Calculations on a neutral O monovacancy in BiCuSeO (P4/nmm) (32-site supercell, all Δμ = 0 relative to the elemental phases) with DFT-LDA yield a formation energy of 3.86 eV.
Calculations on a neutral C-on-Ge antisite in Pb3SiGe2C6 (P31m) (36-atom cell, from the pure elements) with MACE-MPA-0 (machine-learned potential) yield a formation energy of 3.32 eV.
With GGA-PBEsol, we obtain for a neutral O monovacancy in 2H delafossite AgCoO₂ (32-site supercell, all Δμ = 0 relative to the elemental phases) a formation energy of 3.02 eV.
Calculations on a neutral As vacancy (next to 3 Al and 1 In) in Al3InPAs3 (Amm2) (32-atom cell, from the pure elements) with GGA-PBEsol yield a formation energy of 3.31 eV.